When an H atom (neighbours Ga at 1.67 Å (which has 3 O), Zn at 1.73 Å (3 O); nearest O at 2.69 and 2.84 Å) at an O vacancy holding one H (charge -1; as H on metal; the missing O was bonded to 1 Ga and 3 Zn; nearest metals Ga at 1.8 Å, Zn at 1.9 Å, Zn at 2.5 Å, Zn at 2.9 Å and Zn at 3.3 Å) in a-In–Ga–Zn–O with cation ratio In:Ga:Zn = 2:1:3 is calculated with LAK on r2SCAN geometries (remark: such values missed their lab check, which had only other elements; a learned potential made the glass; it may ionize in a larger cell; metals trap two of the electrons, and in HSE06 such forms are almost never as stable as charge +1), the quadrupole coupling C_Q of ²H is 0.062 MHz and the field-gradient asymmetry η is 0.47.